DFT results

When the gas-phase reaction Se(NEt2)2 + H2O → Se(NEt2)(OH) + HNEt2 is calculated with PBE0-D3(BJ) (remark: not checked against measurements), the enthalpy of reaction at 298 K is 19.5 kJ mol⁻¹ and the entropy of reaction at 298 K and 1 bar is 42 J/(mol K).
We ran r2SCAN+rVV10 on tetrakis(tert-butoxo)hafnium adsorbed on a full inhibitor layer of bis(dimethylamino)dimethylsilane (bound by SiMe2(NMe2)2 + H* → SiC4H12N* + C2H7N; 2.1 per nm²), less one molecule per cell, on a-SiO2 with a surface OH coverage of 4.1 per nm² (surface cell area 1.45 nm²) (remark: crowded by its periodic images; one patch of a glass that a learned potential made; the reference layer relaxed to a lower form; the slab has a lower form) and found that its closest Hf···H contact, Hf of the molecule to H of an inhibitor is 3.21 Å, its Hf height of the precursor above the pristine layer's top heavy atom is 1.1 Å and its q_Bader of the adsorbed molecule is 0.02 e.
We ran PBEsol (partly with r2SCAN force constants) + T-matrix and Boltzmann transport on interstitial Cu in diamond cubic Si (Fd-3m) (charge +1, no free-carrier scattering, 1e20 defects/cm³, 300 K, relaxation-time approximation) (remark: the same calculation in r2SCAN missed its lab check on dopants that give free carriers) and found that its phonon frequency at 50% cumulative lattice thermal conductivity is 2.3 THz and its MFP below which phonons contribute 50% of the lattice thermal conductivity is 280 nm.
When a Ga atom (bonded to 4 O; 3.60 Å from the defect) at an O vacancy (charge +2; the missing O was bonded to 2 In and 1 Ga; nearest metals In at 2.3 Å, In at 2.5 Å, Ga at 3.0 Å, In at 3.2 Å and Ga at 3.4 Å) in amorphous InGaZnO4 is calculated with LAK on r2SCAN geometries (remark: such values missed their lab check; a learned potential made the glass), the C_Q (e²qQ/h) of ⁷¹Ga is 30.5 MHz.
We ran DD-r2SCAN on the B_Ge–V_Si pair in zinc-blende Si0.5Ge0.5 (F-43m, No. 216) (alloy with ordered site occupancy, spin-only moment 0 μ_B at charge state +1, 1 μ_B at charge state 0) (remark: the carrier changes its orbital on the way; such barriers missed their lab check, and real ones can be far lower) and found that its Marcus barrier for electron capture in charge state +1 is 2.03 eV, its classical barrier for hole capture at charge state 0 (configuration-coordinate diagram) is 0.00 eV and its non-radiative hole-capture barrier by Marcus theory, starting from charge state 0 is 0.00 eV.
We ran transition-state theory on optB88-vdW//r2SCAN+rVV10 on the reaction [C5H7O2]* + Mo(PhEt)2 → [C5H7O2]Mo(PhEt)* + PhEt (Mo(PhEt)2 = bis(ethylbenzene)molybdenum) at a full inhibitor layer of acetylacetone (enol) (bound by Hacac → C5H7O2* + ½ H2; 2.7 per nm²) on clean W(110) (1.48 nm² supercell, gas pressure 10 Pa) (remark: not checked against measurements; from a constrained structure, not a true saddle; the constraint may raise the top; with estimated vibrations) and found that its log10 k_fwd (k_fwd in s⁻¹, adsorbed reactant) at 250 °C is -19.3.
We ran r2SCAN on r2SCAN+rVV10 geometries on a C atom (bonded to 3 H and Al, and to Ta of the surface; one of 2 alike) of intact adsorbed AlMe3 on clean, distorted cubic TaN(100) surface (adsorption density 0.65 nm⁻²) (remark: the thin slab distorts; the surface is metastable, as it has a lower form) and found that its Bader effective charge of carbon in the ground state is -0.70 e, its Bader atomic charge q(C) in the core-hole final state, hole charge counted is -1.41 e and its Bader electrons gained by the adsorbate upon core-hole creation (overestimates the charge transfer) is 0.38.
We ran transition-state theory on optB88-vdW//r2SCAN+rVV10 on the reaction [C2H5O]* + Ru(tmm)(CO)3 → [C2H5O]Ru(tmm)(CO)2* + CO (Ru(tmm)(CO)3 = tricarbonyl(trimethylenemethane)ruthenium) at a full inhibitor layer of ethanol (bound by EtOH → C2H5O* + ½ H2; 5.7 per nm²), less one molecule per cell, on clean Ru(0001) (1.57 nm² supercell, gas pressure 10 Pa) (remark: not checked against measurements; from a constrained structure, not a true saddle; the top may be a constrained point on the way into the layer; with estimated vibrations) and found that its Arrhenius activation energy of the reaction from the adsorbed state at 250 °C is 0.49 eV, its log10 k_fwd (k_fwd in s⁻¹, adsorbed reactant) at 250 °C is 7.4, its log10 of the back-reaction rate constant in s⁻¹ at 250 °C is 4.5 and its log10 of the reactive sticking probability at 250 °C is -6.2.
We ran transition-state theory on rev-vdW-DF2//r2SCAN+rVV10 (no better than guessing on published processes) on the initial uptake of MoO2Br2 after the inhibitor (dimethylamino)trimethylsilane (100 Pa; a full layer wherever it stays) on pair of bare Mo(110) and, as its reference, amorphous SiO2 with 4.1 OH/nm² (precursor gas at 10 Pa) (remark: this method missed its lab check on sticking probabilities; first steps on ideal surfaces, not a film's selectivity; one patch of a glass that a learned potential made; the slab has a lower form; this approach missed its lab check on selectivity; uptake on Mo(110) may be too high) and found that its log10(R_Mo(110)/R_SiO2) for uptake at 250 °C is 16.0.
We ran RPBE//rev-vdW-DF2 on the reaction chain-C6* → CCCCC* + C* on Ru/Si-terminated CsCl-type RuSi(110) (chain-C6: a chain of bare carbon atoms) (remark: the surface itself rearranges; a much lower path may exist) and found that its reaction barrier measured from the adsorbed reactant is 2.06 eV.
We ran r2SCAN+rVV10 on polar orthorhombic (Pca21) HfO2 ((111) film at -3% biaxial strain, single domain, axis 1 the long one and 3 along the polarization as counted from fluorite) (remark: not checked against measurements) and found that its e33 piezoelectric coefficient is -2.07 C m⁻², its e31 piezoelectric coefficient is -1.11 C m⁻², its e32 piezoelectric coefficient is -1.65 C m⁻², its e15 piezoelectric coefficient is -0.10 C m⁻² and its e24 piezoelectric coefficient is 0.73 C m⁻².
We ran RPBE//r2SCAN+rVV10 on the etch step *OH + *OH → *O + H2O(g) (H2O forming from OH and a neighbouring OH; once the site has reacted with 2 HCl) on bare NiO(100) (1.38 nm² cell) (remark: not checked against measurements; no Hubbard U; the initial surface may have a lower form) and found that its activation energy Ea is 0.76 eV and its barrier for the reverse step, starting from the adsorbed products is 0.08 eV.